Formula  Space group  Method  Remark  Energy of mixing from SrCd2N2 and BaCd2N2 in the P-3m1 structure [meV/atom]
BaSrCd4N4  C2/m, No. 12  hybrid DFT (HSE06)  doubtful: it includes the strain energy of another functional's geometry  9.487